Computed values

formula; symmetry; case; method; remark; result
isolated neutral N–Hf diatomic system; -; lowest-energy electronic solution found, head-on encounter, energy as E_CM; scalar-relativistic MP2; "not checked against measurements; lacks spin-orbit coupling, which matters here; less sure, as one determinant describes the pair poorly"; turning-point distance for a collision energy of 100 eV 0.845 Å
isolated neutral Se–Sb diatomic system; -; lowest-energy electronic solution found, head-on encounter, energy as E_CM; scalar-relativistic r2SCAN; not checked against measurements; "turning-point distance for a collision energy of 1000 eV 0.669 Å; turning-point distance for a collision energy of 3000 eV 0.4721 Å"
amorphous In-Ga-Zn oxide (In:Ga:Zn = 1:3:2); -; "O atom (bonded to 2 Ga and 1 Zn; 3.07 Å from the defect) at an O vacancy holding one H (charge -1; as H on metal; the missing O was bonded to 2 Ga and 1 Zn; nearest metals Zn at 1.9 Å, Ga at 2.0 Å, Ga at 2.7 Å, Ga at 3.2 Å and In at 3.4 Å)"; r2SCAN; "not checked against measurements; a learned potential made the glass; metals trap two of the electrons, and in HSE06 such forms are almost never as stable as charge +1; without the cell's charged background, about 0.2 eV higher per unit of positive charge; with the core hole its sign may differ"; "initial-state O 1s core-level shift (CLS) from the mean O binding energy in the defect-free film 0.11 eV; ΔE_B(O 1s, initial state) with respect to the same site in the defect-free cell -0.03 eV"
CH₂CCHCH* fragmentation step giving C₂H₂* + CH₂C* on an Ir(111) slab; -; -; rev-vdW-DF2; this method missed its lab check; activation energy (E_a) relative to the adsorbed reactant state 1.03 eV
solid Ga(C8H19Sb)(tBu)3 (C8H19Sb has SMILES C[CH2][Sb]([CH2]C)[C](C)(C)C); -; molecular crystal in the P21/c structure, primitive cell of 4 formula units; rev-vdW-DF2; "this method missed its lab check on differences between like compounds; this functional's sublimation energies depend on the pseudopotentials"; "electronic energy change on sublimation (no vibrational terms) 127.2 kJ mol⁻¹; sublimation enthalpy at 298 K from the static energy with a −2RT correction 122.2 kJ mol⁻¹; ΔE (crystal → unrelaxed gas-phase molecules) 132.5 kJ mol⁻¹; intramolecular energy change on going from the crystal conformation to the relaxed gas-phase conformation -5.3 kJ mol⁻¹"
monoclinic InGaZnO₄; P2/m, #10; Fe diffusing interstitially, with its cations ordered, path: the lowest for long-range travel along one line, charge +3; r2SCAN; "the supercell may bias an open shell's anisotropy; not checked against measurements"; "activation energy for migration under hydrostatic strain, volume change -1.5% 1.189 eV; activation energy for migration under hydrostatic strain, volume change +1.5% 1.181 eV; diffusion barrier at +2% equibiaxial strain in the (001) plane 1.100 eV; migration energy at -1% strain under uniaxial stress along [100] 1.235 eV; migration energy at +1% strain under uniaxial stress along [100] 1.144 eV"
MgO; Fm-3m; vacancy of Mg, charge -1, spin 1/2, about C4v symmetry, nucleus: O with 6 Mg at 2.08 to 2.15 Å, 2.93 Å from the atom with the most spin, mean of 4 alike; HSE06; HSE06, which gave the structure, may spread the hole too far; "¹⁷O hyperfine coupling (A_xx + A_yy + A_zz)/3 -2.09 MHz; anisotropic ¹⁷O hyperfine coupling constant b (A∥ = a + 2b) -4.89 MHz; oxygen-17 quadrupole coupling constant (QCC) -0.69 MHz; asymmetry parameter of the electric-field-gradient (EFG) tensor 0.61; integrated spin magnetization in the atom's Voronoi volume 0.027 electrons; spin-up minus spin-down s occupation in the atom's PAW sphere 0.001 electrons"
reaction H2* + Cl* → HCl* + H* on Al-terminated θ-CuAl2(001); -; -; rev-vdW-DF2; not checked against measurements; reaction energy for separately adsorbed reactants and products 1.35 eV
silicon-doped Pca2_1 ZrO₂ (6.25% of cation sites) with the dopants filling neighbouring cation planes perpendicular to the polar c axis successively; -; unstrained Zr₃₀Si₂O₆₄ supercell; r2SCAN+rVV10; not checked against measurements; "cell length a 5.302 Å; b lattice parameter 5.039 Å; c lattice parameter 5.064 Å"
the gas-phase dissociative ionization e⁻ + BH2F → BHF + H⁺ + 2 e⁻; -; -; CCSD(T)//ωB97X-D3(BJ); not checked against measurements; minimum energy thermochemically required for the reaction at 0 K 18.06 eV
gas-phase reaction BHF2 → BF2 + H; -; -; a collision-limit estimate on r2SCAN-D4//PBE0-D3(BJ); not checked against measurements; "log₁₀ of the upper-bound high-pressure-limit rate coefficient in s⁻¹ at 200 °C -30.9; log₁₀ of the upper-bound high-pressure-limit rate coefficient in s⁻¹ at 300 °C -22.6; log₁₀ of the upper-bound high-pressure-limit rate coefficient in s⁻¹ at 400 °C -16.7"
alpha-quartz SiO₂; P3₂21, #154; Ge_Si, charge -1, spin 1/2, about C1 symmetry, nucleus: Si with 4 O at 1.58 to 1.63 Å, 3.22 Å from the atom with the most spin; r2SCAN on HSE06 geometries; "a lower, rearranged state exists; the isotropic part lacks core polarization"; "²⁹Si isotropic hyperfine coupling constant -27.3 MHz; ²⁹Si anisotropic hyperfine parameter b (with A∥ = a + 2b) -1.21 MHz"
H-passivated Si(001)-(2×1) with rebonded SB step edges; -; reaction H(g) + H* → H2(g) (abstraction by a radical) at a surface Si atom that is rebonded to a step, 4.73 nm² slab cell; r2SCAN+rVV10; not checked against measurements; "net reaction energy including product desorption, from separated reactants to separated products -1.16 eV; pre-desorption reaction energy, from separated reactants to adsorbed products -1.18 eV; desorption energy of the gaseous product 0.02 eV"
Cu(H₂O)₄+ + C₂H₃N₃ = Cu(C₂H₃N₃)(H₂O)₂+ + 2 H₂O (in water); -; ligand, in any protonation state: 1,2,3-triazole; r2SCAN-D4/SMD//B3LYP-D4 with no outer waters; "the same calculation in ωB97M-V/SMD missed its lab check; the method's mean absolute error on like measurements is 8.8 log units"; log stability constant (log₁₀ K) at 25 °C 7.1
In-Ga-Zn oxide (amorphous, 1:1:4 metal atomic ratio); -; "O atom (neighbours Ga at 1.85 Å (which has 4 O), Ga at 1.88 Å (3 O), Zn at 2.01 Å (5 O); 2.78 Å from the defect) at an O vacancy (charge 0; the missing O was bonded to 1 In, 1 Ga and 1 Zn; nearest metals Ga at 1.4 Å, In at 1.8 Å, Zn at 2.5 Å, In at 3.5 Å and In at 3.5 Å)"; r2SCAN; "such values missed their lab check; a learned potential made the glass"; "oxygen-17 quadrupolar coupling C_Q -4.41 MHz; EFG tensor asymmetry 0.74"
gaseous WOCl4(C2H4); -; name: tetrachloro(ethylene)oxotungsten; B2GP-PLYP-D3(BJ)//ωB97X-D3(BJ); not checked against measurements; "vertical ionization energy 10.61 eV; first adiabatic ionization energy (cation relaxes to a rearranged structure) 9.42 eV; EA_vert 3.10 eV; adiabatic electron affinity (AEA) 3.39 eV; vertical electron detachment energy of the anion 3.55 eV"